At the PBEsol+DMFT level, Bi2PdSrO6 in R3 shows a largest screened d-shell local moment in the paramagnetic phase of 0.044 Bohr magnetons and a maximum instantaneous local moment of a d shell of 1.107 Bohr magnetons.
At the PBEsol+DMFT level, TiBiF6 in R-3 (+1.5% uniaxial strain along [0001], other dimensions held) shows a largest screened d-shell local moment in the paramagnetic phase of 0.976 Bohr magnetons and a maximum instantaneous local moment of a d shell of 1.203 Bohr magnetons.
According to PBEsol+DMFT, RhZnSi2 in P4/nmm (+4.5% uniaxial strain along [010]) has a largest screened d-shell local moment in the paramagnetic phase of 0.000 Bohr magnetons, a maximum instantaneous local moment of a d shell of 1.121 Bohr magnetons and a quasiparticle mass enhancement of 1.025.
At the PBEsol+DMFT level, SnVSe4 in C2/m (on the lattice of VPtSe4) shows a largest screened d-shell local moment in the paramagnetic phase of 0.842 Bohr magnetons, a maximum instantaneous local moment of a d shell of 1.995 Bohr magnetons and a quasiparticle mass enhancement of 1.616.
At the PBEsol+DMFT level, Ni5Ru3 in Cmmm (on the lattice of Fe3Ni5) shows a largest screened d-shell local moment in the paramagnetic phase of 0.222 Bohr magnetons, a maximum instantaneous local moment of a d shell of 1.547 Bohr magnetons and a quasiparticle mass enhancement of 1.443.
At the PBEsol+DMFT level, BaLaMn2S5 in P4/mmm shows a largest screened d-shell local moment in the paramagnetic phase of 3.859 Bohr magnetons and a maximum instantaneous local moment of a d shell of 3.986 Bohr magnetons.
At the PBEsol+DMFT level, Ir2Cr in Cm shows a largest screened d-shell local moment in the paramagnetic phase of 0.381 Bohr magnetons, a maximum instantaneous local moment of a d shell of 2.108 Bohr magnetons and a quasiparticle mass enhancement of 1.242.
At the PBEsol+DMFT level, Cr2Ti2HfN5 in R3m shows a largest screened d-shell local moment in the paramagnetic phase of 2.615 Bohr magnetons and a maximum instantaneous local moment of a d shell of 2.908 Bohr magnetons.